Simulation summary

Crystal	Case	Functional	Remark	Result
polar orthorhombic ZrO2 (space group 29) with cation-site Ca at 3.12% and compensating O vacancies on 1.56% of the O sublattice	(001) film, -2% biaxial strain, one Zr31CaO63 SQS	r2SCAN+rVV10	-	Bader charge of Ca (average) 1.57 e; Bader charge of Zr (average) 2.68 e; Bader charge of O (average) -1.34 e
Ca-doped antipolar orthorhombic Pbca Hf0.5Zr0.5O2 with 3.12% Ca on the cation sites and 1.56% charge-compensating O vacancies on the O sites	-3% biaxial strain relative to the polar phase's (111) plane, lowest-energy orientation for this phase, one Zr16Hf15CaO63 SQS cell	r2SCAN+rVV10	-	Bader charge of Ca (average) 1.57 e; Bader charge of Hf (average) 2.72 e; Bader charge of Zr (average) 2.68 e; Bader charge of O (average) -1.35 e
antipolar orthorhombic (Pbca) Hf0.5Zr0.5O2 with Ca on 3.12% of the cation sites, compensating vacancies on 1.56% of the O sites and uncompensated vacancies on 1.56% of the O sites	stress-free, one quasi-random Zr16Hf15CaO62 cell	r2SCAN+rVV10	-	Bader charge of Ca (average) 1.59 e; Bader charge of Hf (average) 2.72 e; Bader charge of Zr (average) 2.62 e; Bader charge of O (average) -1.36 e
tetragonal (P42/nmc) phase of Hf0.5Zr0.5O2 doped with Ca on 6.25% of cation sites, with 3.12% of the O sites vacant for charge compensation	-2% biaxial strain relative to the polar phase's (111) plane, lowest-energy orientation for this phase, one Hf15Zr15Ca2O62 SQS cell	r2SCAN+rVV10	the tetragonal cell is distorted, and is tetragonal only on average	Bader charge of Ca (average) 1.60 e; Bader charge of Hf (average) 2.73 e; Bader charge of Zr (average) 2.68 e; Bader charge of O (average) -1.36 e
Hf0.5Zr0.5O2:(Ca,W) in the polar Pca2₁ phase, on 6.25% and 6.25% of cation sites respectively	zero stress, one Hf14Zr14Ca2W2O64 special quasirandom structure (SQS)	r2SCAN+rVV10	-	Bader charge of Ca (average) 1.58 e; Bader charge of Hf (average) 2.73 e; Bader charge of Zr (average) 2.69 e; Bader charge of W (average) 3.14 e; Bader charge of O (average) -1.33 e
monoclinic P21/c ZrO2 with 3.12% Ca substitution on the cation sublattice and, on the O sublattice, 1.56% charge-compensating plus 3.12% uncompensated vacancies	zero stress, one Zr31CaO61 special quasirandom structure (SQS)	r2SCAN+rVV10	only r2SCAN+rVV10 found the lowest electronic state	Bader charge of Ca (average) 1.50 e; Bader charge of Zr (average) 2.60 e; Bader charge of O (average) -1.35 e
polar orthorhombic Hf0.5Zr0.5O2 (space group 29) with cation-site Ca at 3.12% and compensating O vacancies on 1.56% of the O sublattice	zero stress, one Zr16Hf15CaO63 special quasirandom structure (SQS)	r2SCAN+rVV10	-	Bader charge of Ca (average) 1.58 e; Bader charge of Hf (average) 2.73 e; Bader charge of Zr (average) 2.69 e; Bader charge of O (average) -1.36 e
tetragonal (P42/nmc) phase of Hf0.5Zr0.5O2 doped with Ca on 9.38% of cation sites, with 4.69% of the O sites vacant for charge compensation	zero stress, one Zr15Hf14Ca3O61 special quasirandom structure (SQS)	r2SCAN+rVV10	the tetragonal cell is distorted, and is tetragonal only on average; nearer to cubic than to tetragonal	Bader charge of Ca (average) 1.60 e; Bader charge of Hf (average) 2.73 e; Bader charge of Zr (average) 2.69 e; Bader charge of O (average) -1.36 e